DFT results

| compound | symmetry | case | functional | lowest ω_opt(Γ) (< 0 if imaginary) [1/cm] |
|---|---|---|---|---|
| orthorhombic Si₃Sn | Pmmn | -2.25% biaxial (010) strain at constant perpendicular cell length | PET-OMat-S (machine-learned potential) | 70.20 |